First-principles data

## LaIrGe2Si [I4mm]
r2SCAN results
V/N: 19 Å³/atom

## Ag3InGa8Se14 [Cm]
r²SCAN+rVV10 results
V/N: 25 Å³/atom

## Cu7P12S9Cl7 [P63mc]
r2SCAN results
V/N: 21 Å³/atom

## RbK2CeI6 [R3]
r²SCAN+U results
V/N: 51 Å³/atom

## C10H4AgN2S8 [Pnnm]
r²SCAN+rVV10 results
V/N: 15 Å³/atom

## Rb4VBr6 [R-3c]
r²SCAN+U+rVV10 results
V/N: 35 Å³/atom

## Ca6Ag3Sn5 [Cm]
r2SCAN results
V/N: 28 Å³/atom

## CoPt5As [P4/mmm]
r2SCAN results
V/N: 16 Å³/atom

## BaSrPd4Sn2 [P-6m2]
r2SCAN results
V/N: 25 Å³/atom

## CsNpBr6 [C2/c]
r²SCAN+rVV10 results
V/N: 36 Å³/atom

## L13 Pt3Cu
r2SCAN results
V/N: 14 Å³/atom

## Ba3Rh2In2 [Pbcm]
r2SCAN results
V/N: 30 Å³/atom

## K2CdBrCl3 [Immm]
r²SCAN+rVV10 results
V/N: 31 Å³/atom

## NaSr2MnH6 [Fm-3m]
r2SCAN results
V/N: 11 Å³/atom

## Rb4AuI2Cl [P2/m]
r²SCAN+rVV10 results
V/N: 43 Å³/atom

## Y3Zn2Al4 [C2/m]
r2SCAN results
V/N: 21 Å³/atom